{"compound": "ordered Ta2W0.5Mo2.5", "space_group": "P4/mmm", "system": "neutral Ta monovacancy (site 2 of 2), calculated in a cell of 40 atoms", "method": "SG4", "density of states within about 0.4 eV of the Fermi level [states/eV per atom]": 0.687}
{"compound": "Y2RuAgC", "space_group": "P4/mmm", "system": "N atom occupying a C lattice site, 1 out of 6", "method": "hybrid DFT (HSE06)", "density of states within about 0.4 eV of the Fermi level [states/eV per atom]": 0.349}
{"compound": "ordered Hf0.75Zr0.25IrNi", "space_group": "Cm", "method": "DFT (r2SCAN)", "density of states within about 0.4 eV of the Fermi level [states/eV per atom]": 0.687, "energy of mixing from HfIrNi and ZrIrNi in the Cmcm structure [meV/atom]": 0.419}
{"compound": "RuCuZn2", "space_group": "P4/mmm", "system": "neutral Cu vacancy, 32-atom cell", "method": "vdW-DF-cx", "density of states within about 0.4 eV of the Fermi level [states/eV per atom]": 0.422}